First-principles data

We ran r2SCAN + transition-state theory with r2SCAN vibrations on Ti5Si3 (space group P6_3/mcm) (at stoichiometry) (remark: this method missed its lab check on diffusion in compounds; a lower path may exist; uses lower magnetic states in which it wasn't relaxed) and found that its Ea of the formula-unit net-transport diffusivity (not tracer) at 300 °C, ⊥ c is 6.21 eV, its log10[Df.u. (cm² s⁻¹)] for net mass transport, not tracer diffusion, at 100 °C, ⊥ c is -81.1, its log10[Df.u. (cm² s⁻¹)] for net mass transport, not tracer diffusion, at 300 °C, ⊥ c is -51.9, its log10[Df.u. (cm² s⁻¹)] for net mass transport, not tracer diffusion, at 400 °C, ⊥ c is -43.8, its pre-exponential factor of the net-transport (non-tracer) diffusion coefficient of whole formula units in the basal plane is 500 cm²/s and its activation volume of the effective mass-transport diffusion coefficient of complete formula units, non-tracer, ⊥ c is 0.38 atomic volumes.